compound & system & method & remark & result \\
\hline
β-trisilicon tetranitride & H$_{i}$–C$_{Si}$ center, spin magnetic moments of 1 and 0 μB in charge states 0 and -1, respectively, metastable in charge state -1 & HSE06 hybrid DFT & one charge is never the lowest (negative U); it has rearranged away from the named sites & mass-weighted lattice relaxation ΔQ between the 0 and -1 charge states 1.48 amu^½ Å; maximum ionic displacement between the 0 and -1 charge states 0.36 Å \\
Ru(0001) (clean surface) & reaction [C2H5O]* + Ru(dmbd)(CO)3 → [C2H5O]Ru(dmbd)(CO)2* + CO (Ru(dmbd)(CO)3 = tricarbonyl(2,3-dimethylbutadiene)ruthenium) at a full inhibitor layer of ethanol (bound by EtOH → C2H5O* + ½ H2; 5.7 per nm²), slab cell with a surface area of 1.57 nm² & optB88-vdW//r2SCAN+rVV10 & not checked against measurements; a spectator ligand has slipped on or left its metal; an unconfirmed saddle & ΔE‡ relative to the separated reactants 1.76 eV; energy barrier with respect to the adsorbed state 2.36 eV \\
a-InGaZnO$_{4}$ & O atom (bonded to 1 In and 2 Zn at 1.87 to 2.06 Å), pristine, quenched model 8 & LAK on r2SCAN geometries & such values missed their lab check; a learned potential made the glass & C_Q(¹⁷O) 4.73 MHz \\
gas-phase reaction SiMe4 + NH3 → SiMe3(NH2) + CH4 & - & r2SCAN-D4//PBE0-D3(BJ) & - & ΔrH(298 K) -57.2 kJ mol⁻¹ \\